First-principles data

crystal & symmetry & case & theory & result & measured \\
\hline
TiNbSr$_2$O$_6$ & P4/mmm & -1% uniaxial strain along [001] & DFT-PBE & cell length a 4.012 angstrom; lattice parameter c 7.930 angstrom; ρ 5.361 g/cm³; average distance from each atom to its closest neighbor 2.139 angstrom; shortest Ti nearest-neighbour distance 1.969 angstrom; distance from titanium to the furthest atom in its first coordination sphere 2.006 angstrom & - \\
CoSe & P63/mmc & at 6 GPa & DFT-PBEsol & cell length a 3.508 angstrom; lattice parameter c 5.047 angstrom; ρ 8.513 g/cm³; average distance from each atom to its closest neighbor 2.386 angstrom; shortest Se nearest-neighbour distance 2.386 angstrom; distance from selenium to the furthest atom in its first coordination sphere 2.386 angstrom & CoSe (NiAs type, P63/mmc) at ambient pressure: a = 3.59, c = 5.27 Å; CoSe (freboldite, P63/mmc) at ambient pressure: density = 7.56 g/cm³ (X-ray density) \\
GeSi$_5$ & P3m1 & - & DFT-PBE & cell length a 3.896 angstrom; lattice parameter c 9.542 angstrom; ρ 2.821 g/cm³; average distance from each atom to its closest neighbor 2.374 angstrom & - \\
Ga$_3$InAs$_2$Sb$_2$ & Cmm2 & +1% biaxial strain in the (001) plane & DFT-PBE & cell length a 8.681 angstrom; b lattice parameter 8.723 angstrom; lattice parameter c 6.049 angstrom; ρ 5.201 g/cm³; average distance from each atom to its closest neighbor 2.605 angstrom; shortest In nearest-neighbour distance 2.684 angstrom & - \\
AlCd & Fd$\bar{3}$m & - & DFT-PBEsol & cell length a 6.809 angstrom; ρ 5.865 g/cm³; average distance from each atom to its closest neighbor 2.949 angstrom; shortest Cd nearest-neighbor distance 2.949 angstrom & - \\
ZnS & P3m1 & - & DFT-PBEsol & cell length a 3.788 angstrom; lattice parameter c 30.96 angstrom; ρ 4.205 g/cm³; average distance from each atom to its closest neighbor 2.320 angstrom; shortest Zn nearest-neighbor distance 2.319 angstrom & ZnS (hexagonal, P63mc): density = 4.09 g/cm³ \\
WSiC$_2$ & P6$_3$mc & -2% biaxial strain in the (0001) plane & DFT-PBE & cell length a 3.046 angstrom; lattice parameter c 11.37 angstrom; ρ 8.575 g/cm³; average distance from each atom to its closest neighbor 1.921 angstrom; shortest Si nearest-neighbour distance 1.852 angstrom; distance from silicon to the furthest atom in its first coordination sphere 1.955 angstrom & - \\
MgCoO2 & Pmc21 & -2.25% biaxial strain in the (001) plane & DFT-PBEsol & cell length a 3.164 angstrom; b lattice parameter 5.427 angstrom; lattice parameter c 5.272 angstrom; ρ 4.228 g/cm³; average distance from each atom to its closest neighbor 1.935 angstrom; shortest O nearest-neighbour distance 1.931 angstrom & - \\
Sn$_5$MgO$_6$ & Pm & at 2.5 GPa & r²SCAN+D3(BJ) & cell length a 5.642 angstrom; b lattice parameter 3.159 angstrom; lattice parameter c 11.59 angstrom; ρ 5.847 g/cm³; average distance from each atom to its closest neighbor 2.064 angstrom; shortest Mg nearest-neighbour distance 1.932 angstrom & - \\
Hg4SSeTe2 & P3m1 & +2.4% uniaxial strain along [0001] & DFT-r2SCAN & cell length a 4.438 angstrom; lattice parameter c 30.00 angstrom; ρ 7.585 g/cm³; average distance from each atom to its closest neighbor 2.713 angstrom; shortest Se nearest-neighbour distance 2.703 angstrom; distance from selenium to the furthest atom in its first coordination sphere 2.724 angstrom & - \\
ReMoS$_4$ & P$\bar{6}$m2 & - & PBE+D3(BJ) & cell length a 3.140 angstrom; lattice parameter c 11.95 angstrom; ρ 6.681 g/cm³; average distance from each atom to its closest neighbor 2.399 angstrom & - \\
WHfO$_5$ & I4mm & - & DFT-PBEsol & cell length a 5.279 angstrom; lattice parameter c 9.633 angstrom; ρ 5.472 g/cm³; average distance from each atom to its closest neighbor 1.867 angstrom & - \\
Zr$_2$SrBaO$_6$ & Amm2 & -1.2% uniaxial strain along [001] & DFT-PBEsol & cell length a 8.318 angstrom; b lattice parameter 5.899 angstrom; lattice parameter c 5.823 angstrom; ρ 5.850 g/cm³; average distance from each atom to its closest neighbor 2.205 angstrom; shortest Zr nearest-neighbour distance 2.053 angstrom & - \\
AlB$_7$N$_8$ & Cm & at 2 GPa & r²SCAN+D3(BJ) & cell length a 13.47 angstrom; b lattice parameter 2.552 angstrom; lattice parameter c 8.887 angstrom; ρ 2.480 g/cm³; average distance from each atom to its closest neighbor 1.454 angstrom; shortest B nearest-neighbour distance 1.379 angstrom & - \\
SnGeS$_2$Se$_2$ & - & 2D form, -2% uniaxial strain along a shortest lattice vector & DFT-r2SCAN & cell length a 3.562 angstrom; b lattice parameter 6.329 angstrom; average distance from each atom to its closest neighbor 2.514 angstrom; separation of the outermost nuclei along the surface normal 3.190 angstrom; shortest Ge nearest-neighbour distance 2.458 angstrom; distance from germanium to the furthest atom in its first coordination sphere 2.567 angstrom & - \\
Ti3CN2 & Immm & +1.2% biaxial strain in the (010) plane & DFT-r2SCAN & cell length a 3.053 angstrom; b lattice parameter 4.240 angstrom; lattice parameter c 9.186 angstrom; ρ 5.127 g/cm³; average distance from each atom to its closest neighbor 2.120 angstrom; shortest C nearest-neighbour distance 2.120 angstrom & - \\